Within r²SCAN+U, a neutral O-site vacancy (VO) in Zn2NiTa2O8 (zinc nickel tantalum oxide) [No. 15] (under oxygen-rich conditions) is found to have a defect formation energy of 5.1 eV.

A neutral Rh-site vacancy (VRh) in Cr-Rh compound Cr3Rh7 [No. 12] (under rhodium-rich conditions) was studied in r2SCAN meta-GGA, where its defect formation energy equals 2.2 eV.